Calculations on the neutral point defect Vac(Fe) in In2FeS4 (I-42m) (35-atom supercell) with GGA-PBEsol yield a density of states N(E) averaged over approximately EF ± 0.4 eV of 0.277 states/eV per atom, a spin polarization near the Fermi level of -65.13 %, a total spin magnetic moment of the cell of 18 Bohr magnetons and a maximum site-projected spin moment of 3.301 Bohr magnetons.
Calculations on the neutral point defect Vac(Ta) (site 3 of 3) in Mo3Ta5 (P4/mmm) (32-atom supercell) with r²SCAN yield a density of states N(E) averaged over approximately EF ± 0.4 eV of 0.926 states/eV per atom.